## orthorhombic Cd₃HgSe₄ (space group Pmn2₁), (110)-oriented surface, 11.3 Å film
PBEsol results
ionization potential (IP): 5.6 eV

## LiCl (space group P42/mnm), (100) surface, 13.1 Å film
r²SCAN results
ionization potential (IP): 7.9 eV

## tetragonal LiAgMoO₄ (space group I4̄), (100)-oriented surface, 10.1 Å film
r2SCAN+rVV10 results
ionization potential (IP): 7.1 eV

## rhombohedral HgGa₄As₄S (space group R3m), (112̄0)-oriented surface, 4.0 Å film
HSE06 results
remark: doubtful: the cells may differ in a second way, such as a distortion that only some of them made, so their differences needn't come from the stated change
ionization potential (IP): 5.8 eV

## rhombohedral Mg₂Zn₃Se₄Te (space group R3m), (112̄0)-oriented surface, 8.2 Å film
HSE06 results
ionization potential (IP): 6.3 eV

## MgCu2SiSe4 (space group I-42m), (100) surface, 8.5 Å film
GAM results
remark: doubtful: the cells may differ in a second way, such as a distortion that only some of them made, so their differences needn't come from the stated change
ionization potential (IP): 5.2 eV

## monoclinic InAl₄As₂Sb₃ (space group Cm), (010)-oriented surface, 8.5 Å film
rMS-RPBEl results
ionization potential (IP): 5.0 eV

## orthorhombic Ca₂PtO₄ (space group Pbam), (100)-oriented surface, 8.6 Å film
HSE06 results
ionization potential (IP): 5.1 eV

## orthorhombic lunar caustic (space group P2₁2₁2), (001)-oriented surface, 10.2 Å film
r²SCAN results
ionization potential (IP): 6.8 eV

## tetragonal Cs₄RuO₄ (space group I4/m), (001)-oriented surface, 8.8 Å film
r2SCAN+D3(BJ)-ATM results
remark: not the ground state
ionization potential (IP): 2.3 eV

## MgCdZn2O4 (space group I-4m2), (100) surface, 11.1 Å film
HSE06 results
ionization potential (IP): 5.2 eV

## orthorhombic bismuth trioxide (space group Pbcn), (010)-oriented surface, 5.2 Å film
HISS results
ionization potential (IP): 6.1 eV

## MgBi2O4 (space group C2/m), (010) surface, 5.0 Å film
r²SCAN results
ionization potential (IP): 5.2 eV

## zircon-type scandium orthoarsenate, (110)-oriented surface, 9.5 Å film
PBEsol results
ionization potential (IP): 7.9 eV

## triclinic ZnAs₂F₁₂ (space group P1̄), sheet, 2 layers
LDA results
ionization potential (IP): 10.6 eV

## orthorhombic SrHN (space group Cmcm), (001)-oriented surface, 13.6 Å film
mBEEF results
ionization potential (IP): 2.9 eV

## monoclinic Pb₄SSeTe₂ (space group Cm), (010)-oriented surface, 6.6 Å film
HSE06 results
ionization potential (IP): 4.8 eV

## tetragonal BaIn₂Te₄ (space group P4/nbm), (101)-oriented surface, 13.6 Å film
HSE06 results
ionization potential (IP): 5.7 eV

## Ba2CdTeO6 (space group Fm-3m), (110) surface, 11.8 Å film
r2SCAN+D3(BJ)-ATM results
ionization potential (IP): 5.9 eV

## tetragonal LaAgO (space group P4/nmm), (100)-oriented surface, 8.0 Å film
r²SCAN results
ionization potential (IP): 2.7 eV

## orthorhombic TlFeBr₃ (space group Pnma), (010)-oriented surface, 5.7 Å film
HSE06 results
ionization potential (IP): 6.2 eV

## trigonal Ga₂TeSe (space group P3m1), sheet, 2 layers
MS2 results
remark: doubtful: the run may have ended in a false, metastable or unconverged electronic or spin state
ionization potential (IP): 5.0 eV

## trigonal BaVAsO₆ (space group P312), (112̄0)-oriented surface, 10.0 Å film
PBEsol results
ionization potential (IP): 7.4 eV

## orthorhombic KNaPdS₂ (space group Cmc2₁), (010)-oriented surface, 5.5 Å film
HISS results
ionization potential (IP): 3.8 eV